- a single S adatom on bare TiN(100): r2SCAN+rVV10 (remark: the program warned about an electronic state) nearest Ti neighbor distance in the transition-state geometry of the most favorable hop 2.34 angstrom, height above the topmost atom of the clean surface at the saddle point of the lowest-barrier hop 2.10 angstrom, q<sub>Bader</sub>(TS), lowest-barrier hop -0.98 e, absolute Hirshfeld spin moment of the adatom at the saddle point of the easiest hop 0.00 Bohr magnetons
- Ti adatom on Ti(0001): DFT-PBEsol (remark: the program warned about an electronic state) nearest Ti neighbor distance in the transition-state geometry of the most favorable hop 2.51 angstrom, height above the topmost atom of the clean surface at the saddle point of the lowest-barrier hop 1.85 angstrom, absolute Hirshfeld spin moment of the adatom at the saddle point of the easiest hop 1.06 Bohr magnetons